{"formula": "S4SnTi", "sg": "P2/m", "case": "lattice fixed to that of SnGeS4", "xc": "PBE+D3(BJ)", "N(EF) [states/eV per atom]": 0.140}
{"formula": "MoReS2Se2", "sg": "P3m1", "xc": "LDA (VWN)", "N(EF) [states/eV per atom]": 0.511}
{"formula": "GeSb", "sg": "F-43m", "xc": "r2SCAN", "N(EF) [states/eV per atom]": 1.098, "average Fermi velocity [10⁵ m/s]": 4.509}
{"formula": "Bi2HfSb4Sr", "sg": "P4/mmm", "case": "at 2 GPa", "xc": "r2SCAN+rVV10", "remark": "doubtful: the k-mesh, or the interpolation on it, may be too coarse", "N(EF) [states/eV per atom]": 0.688}